Calculated properties

| compound | case | method | remark | initial-state In 1s core-level binding energy shift relative to the In average in the defect-free film [eV] | initial-state ΔBE(In 1s) vs. the same atom without the defect [eV] |
|---|---|---|---|---|---|
| amorphous InGaZnO4 | In atom (bonded to 5 O; 2.11 Å from the defect) at an O vacancy (charge +2; the missing O was bonded to 2 In and 1 Zn; nearest metals In at 2.0 Å, In at 2.1 Å, Zn at 2.8 Å, Zn at 3.5 Å and Ga at 3.6 Å) | r²SCAN | not checked against measurements; a learned potential made the glass; includes a lasting rearrangement of the glass; without the cell's charged background, about 0.2 eV higher per unit of positive charge; with the core hole its sign may differ | -0.55 | 0.22 |